Computed values

Task: estimate the r²SCAN result for SnGeSi<sub>8</sub> (space group #160).
Answer: calculated smallest direct gap 0.683 eV

Task: estimate the HSE06 result for CaLaAsS (space group #160).
Answer: calculated smallest direct gap 1.671 eV

Q: What does HSE12 give for Sr<sub>2</sub>AsCl (space group #166)?
A: The calculated smallest direct gap is 2.314 eV and the hole mass (harmonic mean over directions) is 0.681 m_e.

Task: estimate the HSE06 result for Cd4BeSeTe4 (space group I-4m2).
Answer: calculated smallest direct gap 1.616 eV

Task: estimate the r²SCAN+SOC result for Ag3PS2Te2 (space group C2).
Answer: calculated smallest direct gap 1.083 eV

Task: estimate the HSE06 result for BiGaO<sub>3</sub> (space group #8) (pressure: 6 GPa).
Answer: calculated smallest direct gap 3.915 eV

Task: estimate the HSE06 result for HfSiO<sub>4</sub> (space group #141).
Answer: calculated smallest direct gap 7.561 eV

Q: What does r²SCAN+SOC give for LiSrAs (space group #129) (in the LiSrP lattice)?
A: The calculated smallest direct gap is 0.940 eV.

Task: estimate the DSH+SOC result for Rb3NaAuICl2 (space group Pm) (+2.25% shear strain between [100] and [010]).
Answer: calculated smallest direct gap 4.798 eV

Q: What does DSH+SOC give for Tl<sub>2</sub>PdCl<sub>3</sub>Br (space group #38) (+1.6% [001] uniaxial strain)?
A: The calculated smallest direct gap is 3.854 eV.

Q: What does r²SCAN give for Mg2Cd4TeSSe4 (space group C2/m, no. 12) (-2.25% biaxial strain in the (001) plane, other dimensions held) (remark: doubtful: the gap is so narrow that the bands may be crossed or inverted)?
A: The calculated smallest direct gap is 0.185 eV.

Q: What does HSE06 give for RbPbTlBr6 (space group P312) (-0.75% biaxial strain in the (11-20) plane)?
A: The calculated smallest direct gap is 2.480 eV.

Task: estimate the HSE06 result for CsLiZnO<sub>2</sub> (space group #156).
Answer: calculated smallest direct gap 3.489 eV

Q: What does PBEsol give for SrSnTe<sub>2</sub> (space group #166)?
A: The calculated smallest direct gap is 1.101 eV.

Task: estimate the HISS+SOC result for CdSiN<sub>2</sub> (space group #122) (pressure: 15 GPa).
Answer: calculated smallest direct gap 4.820 eV

Q: What does HSE06 give for MgCrO<sub>4</sub> (space group #63)?
A: The calculated smallest direct gap is 3.712 eV.

Q: What does DD-RSH-CAM give for Sr2PbO4-type Cd<sub>2</sub>SnO<sub>4</sub> (+1.5% [001] uniaxial strain)?
A: The calculated smallest direct gap is 3.124 eV.

Q: What does HSE12 give for HfGe2TiO8 (space group Imm2)?
A: The calculated smallest direct gap is 3.970 eV.

Task: estimate the HSE06 result for Zn<sub>6</sub>S<sub>3</sub>SeTe<sub>2</sub> (space group #156).
Answer: calculated smallest direct gap 1.186 eV and hole mass (harmonic mean over directions) 0.325 m_e

Task: estimate the LDA result for MgCdZn<sub>2</sub>S<sub>4</sub> (space group #38).
Answer: calculated smallest direct gap 1.653 eV

Q: What does DSH give for Al2PAs (space group Pmc21)?
A: The calculated smallest direct gap is 2.599 eV.

Q: What does r²SCAN give for InAl<sub>2</sub>SbAs<sub>2</sub> (space group #156)?
A: The calculated smallest direct gap is 0.748 eV.

Task: estimate the LDA result for B3 ZnO (+0.8% (110) biaxial strain).
Answer: calculated smallest direct gap 0.584 eV
In the lab, unstrained ZnO (zinc blende, F-43m) shows a band gap of 3.27 eV.

Task: estimate the HSE06 result for BeCu2SiS4 (space group I-42m) (+3% biaxial strain in the (100) plane).
Answer: calculated smallest direct gap 2.768 eV